Simulation summary

| Compound | Symmetry | System | Method | Remark | Result |
|---|---|---|---|---|---|
| transition state no. 3 for aqueous Si-O bond cleavage of the SiO₂ cluster model Si(OH)F₂-OSi(OH)₃ by OH⁻ together with a N(CH₃)₄⁺ ion | - | 3 further explicit waters, etchant at 1 mol/L, its parts already together, associative path; at this point: Si-O breaks | ωB97M-V/SMD//B3LYP-D4 | - | Si-O Wiberg bond order (bond to the leaving group) 0.16; intrinsic atomic orbital charge on the central Si 2.00 e; intrinsic atomic orbital charge on the leaving O -1.04 e |
| ZnO | P6₃mc | wurtzite structure, under a constant hydrostatic tension of 2 GPa, in shear on (0001) along [1-100], other stresses relaxed, stress and strain counted from the hydrostatic state | r2SCAN meta-GGA | not checked against measurements | ideal shear strength (first peak of the true stress) 8.78 GPa; engineering shear strain at the peak stress 33.3 % |
| monoclinic ZrO2 | P21/c | Sb on Zr's site, net spin 1 μB at charge 0 and 0 μB at charge -1 | HSE06 hybrid DFT | one charge is never the lowest (negative U); such values missed their lab check | emission width at 0 K (electron capture at charge 0) 0.58 eV |
| O2 adsorbed on α-cristobalite SiO2(101) with 4.9 Cl per nm² | - | coverage 0.61 per nm², intact | r2SCAN+rVV10 | - | deformation energy of the surface 0.00 eV; deformation energy of the adsorbate 0.00 eV; interaction energy of the deformed adsorbate and surface -0.14 eV; nonlocal dispersion term of the adsorption energy -0.11 eV; zero-point energy change on adsorption 0.02 eV; highest harmonic wavenumber of the adsorbate 1624 cm-1 |